compound, space group, theory, shear modulus of elasticity [GPa], elastic modulus [GPa], ν, density [g cm⁻³], bulk modulus B [GPa], AU
tetragonal Sr2Pt4AlGe3, "P-4m2, tetragonal", r²SCAN, 28.0, 77.5, 0.38, 10.2, 109, 3.2
orthorhombic Sc3Si5, "Fdd2, orthorhombic", r²SCAN, 70.9, 170, 0.20, 3.36, 95.6, 0.15